Computed values

According to optB88-vdW//rev-vdW-DF2, the reaction AlFI* → AlI* + F* on Al/Rh-terminated RhAl(110) (remark: this method puts whole depositions too far uphill; a pose with a barely broken bond is lower) has a reaction energy (each species adsorbed separately) of 0.71 eV.
At the DFT-r2SCAN level, baddeleyite-type (P21/c) Hf0.5Zr0.5O2 with 4.69% of O sites left empty and no charge compensation of the vacancies (0 GPa, Hf16Zr16O61 quasirandom supercell, single configuration) (remark: not checked against measurements) shows a mean static permittivity (at fixed strain) of 19.3, a mean optical permittivity of 5.37, a lowest principal static permittivity (at fixed strain) of 15.8, a middle principal static permittivity (at fixed strain) of 19.8 and a highest principal static permittivity (at fixed strain) of 22.2.
At the harmonic transition-state theory on rev-vdW-DF2 level, Ru–C2H4 bond cleavage in adsorbed Ru(C2H4), giving Ru* + C2H4*, on Ru(0001) (remark: this method missed its lab check on barriers) shows a log10 of the forward rate constant in s⁻¹ (200 °C) of 7.5, a log10 of the forward rate constant in s⁻¹ (300 °C) of 8.4, a log10 of the forward rate constant in s⁻¹ (400 °C) of 9.1 and a log10 of the backward rate constant in s⁻¹ (300 °C, per site at unit coverages) of 8.3.
According to r2SCAN+rVV10, zinc blende AlN doped with Zr on 12.5% of cation sites, charge-compensated by cation vacancies on 4.17% of cation sites (0 GPa, Al40Zr6N48 quasirandom supercell, single configuration) has an effective coordination number of Al of 4.0, a mean bond length of Al of 1.895 Å, an effective coordination number of Zr of 3.9, a mean bond length of Zr of 2.072 Å, an effective coordination number of N of 3.7 and a mean bond length of N of 1.908 Å.
According to DFT-PBEsol, the band of the umbrella of SiH3 bonded to O (one mode per cell) at the reacting site after the step O-H* + SiH3(NiPr2) → O-SiH3* + HNiPr2 on amorphous SiO2 surface carrying 4.1 × 10¹⁴ OH/cm² (simulation cell of 1.5 nm²) (remark: not checked against measurements; one small patch, and a learned potential made the glass; the product may have lower forms; rough, from few k-points) has an infrared intensity (per cell, summed over both in-plane directions) of 240 km/mol.
At the r2SCAN ΔSCF on r2SCAN+rVV10 geometries level, a surface Ti atom (bonded to 5 O; 0.9 Å below the surface's top heavy atom; one of 6 alike) of TiO2(101) (anatase, clean surface) (remark: less sure for a transition metal in a compound) shows a core-level Ti 2p3/2 binding-energy shift (relative to the substrate's own line) of -0.14 eV, an initial-state part of the Ti 2p3/2 shift (relative to the substrate's own line) of -0.43 eV and a final-state (screening) part of the Ti 2p3/2 shift (relative to the substrate's own line) of 0.29 eV.
According to DFT-r2SCAN, tetragonal (P42/nmc) Hf0.5Zr0.5O2 with Al on 6.25% of the cation sites and Ta on 6.25% of the cation sites (clamped to the polar phase's (001) plane at -2% biaxial strain, in its own lowest orientation, one quasi-random Hf14Zr14Al2Ta2O64 cell) (remark: not checked against measurements; the tetragonal cell is distorted, and is tetragonal only on average) has a mean optical permittivity of 4.76.
At the PBEsol + transition-state theory with r2SCAN vibrations level, hafnium disilicide (HfSi2) [Cmcm] (0.2 at% Hf above stoichiometry) (remark: the same calculation in r2SCAN missed its lab check on diffusion in compounds; a lower path may exist) shows a Arrhenius activation energy at 300 °C of the net-transport (not tracer) diffusivity of whole formula units (along a) of 2.15 eV, a log10 of the net-transport (not tracer) diffusivity of whole formula units in cm²/s at 100 °C (along a) of -35.1, a log10 of the net-transport (not tracer) diffusivity of whole formula units in cm²/s at 300 °C (along a) of -25.0 and a log10 of the net-transport (not tracer) diffusivity of whole formula units in cm²/s at 400 °C (along a) of -22.2.
At the RPBE//rev-vdW-DF2 level, the reaction of adsorbed TiF2 with adsorbed H to give adsorbed TiF and adsorbed HF on Al-terminated γ-TiAl(110) (remark: this method puts whole depositions too far uphill; may include the slab's own magnetism) shows a reaction energy (each species adsorbed separately) of 2.18 eV.
According to RPBE//rev-vdW-DF2, cyclo[CH2CH2CH2CHCH] adsorbed on Si-terminated PtSi(011) (axes b < a < c) (remark: the same calculation in rev-vdW-DF2 missed its lab check) has an adsorption energy (negative if bound) of -0.92 eV and a formation energy (against CH4(g) and H2(g)) of 4.45 eV.
According to DD-PBE0 on HSE06 geometries, Hf-site Si in hafnium(IV) oxide (HfO2) [Pca21] (charge +1, spin 1/2, about C1 symmetry, nucleus: Hf with 7 O at 2.01 to 2.48 Å, 2.48 Å from the atom with the most spin) (remark: the electron may be partly the host's own) has a net spin on the atom (in its Voronoi cell) of -0.004 electrons.
According to r2SCAN+rVV10, one Pt atom on free-standing monolayer 1T-PtSe2 with one Pt vacancy (relaxed adsorption geometry, approach from above) (remark: this method missed its lab check) has a height above the sheet's mid-plane of 2.92 Å.
According to DFT-r2SCAN, an In atom (with a share of the trapped electrons; neighbours O at 2.11, 2.14 and 2.20 Å; nearest metal Ga at 2.69 Å; 3.51 Å from the defect) at interstitial H (charge -1; as a hydroxyl; nearest metals Ga at 2.5 Å, In at 2.6 Å, Ga at 2.6 Å, In at 2.8 Å and Ga at 2.9 Å) in non-crystalline In-Ga oxide of metal composition In:Ga = 1:2 (remark: not checked against measurements; a learned potential made the glass; metals trap two of the electrons, and in HSE06 such forms are almost never as stable as charge +1; includes a lasting rearrangement of the glass; without the cell's charged background, about 0.2 eV higher per unit of positive charge; with the core hole its sign may differ) has an initial-state In 1s binding-energy shift (relative to its element's mean in the defect-free film) of 0.34 eV and an initial-state In 1s binding-energy shift (relative to the same atom without the defect) of -0.38 eV.
At the r2SCAN+rVV10 level, CHF3 adsorbed on Ir(111), with a quarter layer of O in fcc hollows (2×2) (coverage 0.98 per nm², intact) shows a deformation energy of the surface of 0.00 eV, a deformation energy of the adsorbate of 0.01 eV, an interaction energy of the deformed adsorbate and surface of -0.36 eV, a nonlocal dispersion term of the adsorption energy of -0.22 eV, a zero-point energy change on adsorption of 0.01 eV and a highest harmonic wavenumber of the adsorbate of 3118 cm-1.
At the LAK on r2SCAN geometries level, Fd-3m Ge_(1−x)As_x with x = 1.56% (6.8×10²⁰ substitutional As atoms per cm³) (periodically doped with neutral impurities, r2SCAN cell parameters from before doping, excluding SOC, CB edge read at the L point) (remark: not checked against measurements; the sampled k-points may miss some valleys) shows a Fermi level above the conduction band edge of 0.337 eV.
According to DFT-HSE06, a N self-interstitial in aluminium nitride (AlN) (charge 0, spin 1/2, about Cs symmetry, nucleus: Al with 4 N at 1.84 to 1.88 Å, 2.56 Å from the atom with the most spin, mean of 2 alike) (remark: the isotropic part lacks core polarization) has an isotropic ²⁷Al hyperfine coupling a of 59.1 MHz and an axial ²⁷Al hyperfine coupling b (A∥ = a + 2b) of 7.36 MHz.